Computed values

SrLa2Sn2 (P4/mbm), Pb substituting for Sn, 1 in 12 by BEEF-vdW (remark: doubtful: it includes the strain energy of another functional's geometry) -> substitution energy 0.37 eV